Computed values

Crystal, Symmetry, Case, Method, Remark, Result
IrNi2GaB, P4/mmm, -, HSEsol, -, volume per atom 11.4 Å3/atom
Mg3CdTe3S, "R3m, rhombohedral", -, PBEsol, -, E_form -0.81 eV/atom
hcp iron, "P6_3/mmc, hexagonal", "+1.5% biaxial strain parallel to (11-20), zero out-of-plane strain", r²SCAN, -, "DOS near EF (about ±0.2 eV) 1.207 states/eV per atom; average electron speed at the Fermi level 3.692 10⁵ m/s; E_strain 10.66 meV/atom; average in-plane normal stress (+ tensile, − compressive) 11.01 GPa"
Rb3TaS2Se2, "Fmm2, orthorhombic", -, r²SCAN, -, calculated minimum direct energy gap 2.740 eV
ZnCdO2, P4/mmm, "+3.6% uniaxial strain along [001], other dimensions held", HSE06, without LO-TO splitting, highest-frequency Γ mode without LO–TO splitting 419 1/cm
MgSe2, "R-3m, rhombohedral", -, SCAN, -, volume per atom 24.5 Å3/atom
Pb3CdS4, "C2/m, monoclinic", -, r²SCAN, -, min. optical phonon freq. at Γ (imag. as negative) 46.93 1/cm
Pb4SSe2Te, C2/m, -, PET-OMAD-S (machine-learned potential), without LO-TO splitting, highest-frequency Γ mode without LO–TO splitting 170 1/cm